Formula & Space group & System & experimental value & Method & Remark & Result \\
\hline
ordered Hg$_{0.5}$Mg$_{0.5}$Te(11$\bar{2}$0) slab & R3m & 4.6 Å thick film & - & LDA & - & electron affinity 3.82 eV \\
Bi-I & - & - & - & LDA & doubtful & density of states within about 0.4 eV of the Fermi level 0.204 states/eV per atom \\
CdHgZnTe3 & Imm2 & (100) surface, 9.0 Å film & - & GGA-PBE & doubtful: it includes the strain energy of another functional's geometry & surface energy 0.17 J/m2 \\
NiSiAs(110) slab & F$\bar{4}$3m & 3.9 Å thick film & - & LDA & - & density of states within about 0.2 eV of the Fermi level 0.689 states/eV per atom \\
TiSi2-type Al$_{2}$Ru & - & neutral vacant Ru site, 24-atom simulation cell & - & LDA & - & calculated gap between filled and empty levels 0.000 eV \\
PtTiGe & R3m & at a (111) biaxial strain of -0.5% & - & r²SCAN & - & calculated widest gap near the Fermi level 1.058 eV; calculated gap between filled and empty levels 1.058 eV \\
SnSi$_{4}$C$_{3}$Ge$_{2}$ & P3m1 & neutral vacant Si site (site 3 of 4), 30 atoms per supercell, pure elements as reference & - & PET-OMAD-S (machine-learned potential) & - & formation energy 2.98 eV \\
Pt2Ge & P31m & Al substituting for Ge (site 2 of 2), 1 in 9 & - & PET-OMat-S (machine-learned potential) & - & substitution energy -1.37 eV \\
SnCu$_{3}$(0001) slab & P6$_{3}$/mmc & 8.5 Å thick film & - & MS2 & - & density of states within about 0.2 eV of the Fermi level 0.284 states/eV per atom \\
NbTaC & P3m1 & - & - & MACE-MPA-0 (machine-learned potential) & - & elastic constant C44 80.13 GPa \\
ordered Zr$_{0.5}$Ti$_{0.5}$Si & - & (100) slab, thickness ≈ 8 Å, indices referred to the ordered cell, Hf substituted for the outermost Ti & - & GGA-PBE & - & work function 3.56 eV \\
Al$_{2}$Ga$_{3}$InN$_{6}$ & P3m1 & neutral vacant Ga site (site 3 of 3), 36 atoms per supercell, pure elements as reference & - & PW91 & doubtful: it includes the strain energy of another functional's geometry & formation energy 6.84 eV \\
Sn$_{2}$CdZn$_{3}$O$_{8}$ & Pm & neutral native O interstitial, 28 atoms per supercell, pure elements as reference & - & r²SCAN & - & formation energy 1.51 eV \\
Al$_{2}$NiCo & Cmcm & - & - & EAM (force field) & - & volume 11.5 Å³/atom \\
IrAlNb$_{6}$ & Pm$\bar{3}$ & - & - & PW91 & - & longitudinal speed of sound in a polycrystal 5.795 km/s; transverse speed of sound in a polycrystal 3.080 km/s; elastic Debye temperature 394.4 K \\
VO$_{2}$(R) & - & (001) surface plane, 4.3 Å thick film & - & GGA-PBE & - & surface energy 1.42 J/m2 \\
AlTi$_{5}$I$_{2}$ & I4/mmm & - & - & PBE+D3(BJ) & - & volume 21.1 Å³/atom \\
Si$_{2}$GeN$_{4}$ & P2$_{1}$/m & - & - & PET-OMat-S (machine-learned potential) & - & formation energy -0.80 eV/atom \\
SnPbSe$_{2}$ & P1 & Bi incorporated on the Pb sublattice (site 1 of 3), 1/6 substitution & - & GGA-PBEsol & - & substitution energy 0.76 eV \\
Co$_{2}$EuSi$_{2}$(101) slab & I4/mmm & 10.9 Å thick film & - & GGA-PBE & - & mean distance to the nearest neighbour 2.377 Å; distance between the film's outermost nuclei 10.03 Å; shortest distance between two atoms 2.151 Å \\
ordered Sc$_{0.75}$In$_{0.25}$N & C2/m & Ge incorporated on the In sublattice, 1/4 substitution & - & r²SCAN & - & calculated widest gap near the Fermi level 1.165 eV; calculated gap between filled and empty levels 0.000 eV \\
AlGa$_{2}$P$_{3}$ & P3m1 & S incorporated on the P sublattice (site 3 of 6), 16.7% S doping & - & GGA-PBEsol & - & lattice constant a 3.887 Å; lattice constant c 18.59 Å; mean distance from the doped site to its 4 nearest neighbours 2.375 Å; change in volume per atom 0.237 % \\
WTa(100) slab & C2/m & 11.2 Å thick film & - & r²SCAN & doubtful: it includes the strain energy of another functional's geometry & surface energy 3.65 J/m2 \\
Pt$_{3}$Te$_{3}$SeS$_{2}$ & R3 & - & - & PET-OMat-S (machine-learned potential) & - & bulk modulus 49 GPa \\
Ga2AlAsSb2 & P3m1 & (11-20) surface, 8.5 Å film & - & HSE & - & electron affinity 3.78 eV \\
AlIn$_{2}$Sb$_{2}$As(11$\bar{2}$0) slab & P3m1 & 8.9 Å thick film & - & SevenNet-0 (machine-learned potential) & - & surface energy 0.36 J/m2 \\
Sr$_{2}$Na$_{2}$CS & P$\bar{6}$ & neutral vacant Na site (6-fold site), 36 atoms per supercell, pure elements as reference & - & GGA-PBEsol & doubtful & formation energy 0.04 eV \\
stishovite (SiO$_{2}$) & - & (001) surface plane, 6.7 Å thick film & SiO2 (amorphous): ionisation energy = 9.4 eV & r²SCAN & - & ionization potential 7.14 eV \\
ordered CdTe$_{0.5}$S$_{0.5}$ & P$\bar{4}$m2 & - & - & PET-OMAD-S+D3(BJ) (machine-learned potential) & - & highest zone-centre vibration of the computed cell 271.0 cm⁻¹; energy of mixing from CdS and CdTe in the F-43m structure 31.96 meV/atom \\
Sb$_{2}$Te$_{3}$ & Immm & - & Sb2Te3 (rhombohedral, R-3m): formation enthalpy = -56.5 kJ/mol (298 K) & LDA & doubtful: it includes the strain energy of another functional's geometry & formation energy -0.01 eV/atom \\
As$_{2}$CrO$_{6}$ & P$\bar{3}$1m & - & - & r²SCAN & - & density of states within about 0.4 eV of the Fermi level 0.249 states/eV per atom; spin polarisation near the Fermi level 74.22 %; largest spin moment on one atom 3.522 μB \\
BiSb & P2$_{1}$/m & - & - & GGA-PBE & - & shortest distance between two atoms 2.961 Å \\